Crystal	System	Theory	Remark	Result
α-cristobalite SiO2(101) with a surface NH2 density of 4.9 nm⁻²	etch step (*O)Si(OH)3 + H2O(g) → *OH + Si(OH)4(g) (H2O breaking the last Si-O back bond; once the site has reacted with 2 H2O), 1.63 nm² supercell	r2SCAN+rVV10	this method missed its lab check on barriers; a lower path may exist; the surface is metastable, as it has a lower form	ΔE‡ relative to the adsorbed reactants 1.75 eV; E(TS) − E(separated reactants) 1.00 eV; activation energy of the reverse reaction starting from the adsorbed products 1.69 eV
Ge(001)-(2×1), bare except at the reaction site	reaction AsH* → As* + H* (decomposition of an adsorbed fragment; the group's H moves to a surface Ge atom that is three or more bonds from its site) bridging neighbouring atoms of two dimers in one row (Ge and Ge), surface cell area 2.56 nm²	rev-vdW-DF2//r2SCAN+rVV10	r2SCAN+rVV10 missed its lab check on barriers; a spin crossing wasn't calculated; its electronic state is in doubt; other bonds change too; the surface rearranged as it relaxed	activation energy 1.07 eV; backward reaction barrier 1.33 eV